r2SCAN ΔSCF on r2SCAN+rVV10 geometries run on clean, distorted cubic TaN(100) surface, Mo atom (bonded to 2 O and 2 Cl, and to N of the surface) of intact adsorbed MoO2Cl2, coverage 0.65 per nm² (remark: its lab check passed, but had no case like this; the thin slab distorts; the surface is metastable, as it has a lower form; the slab is probably too thin, so it may be 0.4 eV off; its calibration, in a metal, may not carry over; less sure for a transition metal in a compound) finished: core-level Mo 3d5/2 binding energy (from the Fermi level, calibrated to one measured line) = 228.68 eV
PBEsol ΔSCF on r2SCAN+rVV10 geometries run on bare Mo(110) slab, surface Mo atom (bonded to 10 Mo, and to C of the adsorbate; level with the adsorbate-free surface's top heavy atom; one of 2 alike) beside intact adsorbed thiophene, coverage 0.89 per nm² (remark: its lab check passed, but had no case like this; at best metastable, as a reacted form is lower) finished: core-level Mo 3d5/2 binding energy (from the Fermi level, calibrated to one measured line) = 227.73 eV, core-level Mo 3d5/2 binding-energy shift (relative to the substrate's own line) = -0.17 eV